## Ge2MoSi2W in Cm, (010) biaxial strain, ε = -1.2%
DFT (r2SCAN) results
density of electronic states g(E) within roughly 0.2 eV on either side of the Fermi level: 0.090 states/eV per atom
total energy per atom referenced to zero strain: 6.303 meV/atom
average in-plane stress (tensile positive): -5.931 GPa

## Ag5CdAl2 in Pmm2
DFT (r2SCAN) results
density of electronic states g(E) within roughly 0.2 eV on either side of the Fermi level: 0.248 states/eV per atom

## S3SbW in P3m1
rev-vdW-DF2 results
density of electronic states g(E) within roughly 0.2 eV on either side of the Fermi level: 0.559 states/eV per atom

## Mn2FeSi (manganese iron silicide) in Fm-3m
DFT-LDA results
remark: not the ground state
density of electronic states g(E) within roughly 0.2 eV on either side of the Fermi level: 0.854 states/eV per atom
mean carrier speed at the Fermi energy: 2.169 10⁵ m/s
spin polarization P close to the Fermi level: -11.22 %
maximum spin magnetic moment on a single atom: 1.835 μ_B

## CoAg in P3m1
DFT (r2SCAN) results
density of electronic states g(E) within roughly 0.2 eV on either side of the Fermi level: 0.532 states/eV per atom
mean carrier speed at the Fermi energy: 5.246 10⁵ m/s
spin polarization P close to the Fermi level: -49.70 %
maximum spin magnetic moment on a single atom: 1.954 μ_B

## AgInSe2 in I41/amd
DFT (PBEsol) results
density of electronic states g(E) within roughly 0.2 eV on either side of the Fermi level: 0.258 states/eV per atom
ΔE (vs. I-42d phase): 52.69 meV/atom

## Li4AgInSn2 in R-3m, -1.5% uniaxial strain along [11-20]
DFT (PBE) results
density of electronic states g(E) within roughly 0.2 eV on either side of the Fermi level: 0.331 states/eV per atom
total energy per atom referenced to zero strain: 0.494 meV/atom
uniaxial stress (tension positive): -0.474 GPa

## Li2FeCoP2 (lithium iron cobalt phosphide) in P-4m2, (001) biaxial strain, ε = +0.5%
r²SCAN+rVV10 results
remark: doubtful: the average over energy may be far from the value at the Fermi level itself, and can even change the other way
density of electronic states g(E) within roughly 0.2 eV on either side of the Fermi level: 0.217 states/eV per atom